Task: estimate the r2SCAN result for the neutral Ru$_{Pd}$ defect (5-fold site) in La$_2$Pd$_3$RuGe$_4$ (P$\bar{4}$m2) (30-atom supercell, referenced to the pure elements).
Answer: defect formation energy 0.8 eV

Task: estimate the HISS result for orthorhombic perovskite CaZrO$_3$.
Answer: calculated widest gap near the Fermi level 6.603 eV and calculated gap between filled and empty levels 6.603 eV